First-principles data

Q: What does DFT-PBEsol give for the band of the bend of OH bonded to Si (mixed with the Si-O stretch of OH bonded to Si; motion of the slab's own bonds; the higher in wavenumber of 2 such; one mode per cell) at the reacting site before the step O-HfCl3* + Me2NNH2 → O-HfCl2(NHNMe2)* + HCl (earlier: HfCl4 binds at O-H and loses Cl as HCl) on SiO2(101) (α-cristobalite, 4.9 single silanols/nm²) (A_cell = 1.6 nm²) (remark: not checked against measurements; rough, from few k-points)?
A: The infrared intensity (per cell, summed over both in-plane directions) is 120 km/mol.